The (100) surface of CdInSbTe (Pmn2_1) was studied in r²SCAN+rVV10, where its E_surf equals 0.5 J/m².
Within DFT-r2SCAN, the (150) surface of ZrTiZnN (Cmcm) is found to have an E_surf of 1.7 J/m².
Within DFT-r2SCAN, the (001) surface of TiAl2 (I4_1/amd) is found to have an E_surf of 1.7 J/m².
Within DFT-r2SCAN, the (001) surface of ordered Mg0.5Zn0.5S (P-4m2) is found to have an E_surf of 0.7 J/m².
Within DFT-r2SCAN, the (011) surface of LiNb2O5 (Cmcm) is found to have an E_surf of 1.0 J/m².
The (111) surface of SrZnSn2 (P21/m) was studied in DFT-r2SCAN, where its E_surf equals 0.5 J/m².
The (102) surface of Al2CS (I-42d) was studied in r²SCAN+rVV10, where its E_surf equals 1.8 J/m².
Within DFT-r2SCAN, the (511) surface of LaNiGe3 (Cmmm) (ISPIN = 1) is found to have an E_surf of 1.2 J/m².
The (211) surface of Mg3Ru2 (P4_132) was studied in DFT-r2SCAN, where its E_surf equals 1.5 J/m².
Within DFT-r2SCAN, the (010) surface of Zr2ZnC (Cmcm) is found to have an E_surf of 1.6 J/m².
Within r²SCAN+rVV10, the (021) surface of tetradecafluoropentacene (C2/m) is found to have an E_surf of 0.1 J/m².
The (311) surface of Ho2PdO4 (Cmce) was studied in r²SCAN+rVV10, where its E_surf equals 1.6 J/m².
The (111) surface of ZnSc2O4 (Fd-3m) was studied in DFT-r2SCAN, where its E_surf equals 1.6 J/m².
The (112) surface of MgFeGaO4 (P4_122) was studied in r²SCAN+U, where its E_surf equals 1.7 J/m².
Within DFT-r2SCAN, the (20-1) surface of sodium cyanamide (C2/m) is found to have an E_surf of 0.4 J/m².
The (110) surface of Ca2MoO5 (C2) was studied in DFT-r2SCAN (remark: may be polar), where its E_surf equals 0.6 J/m².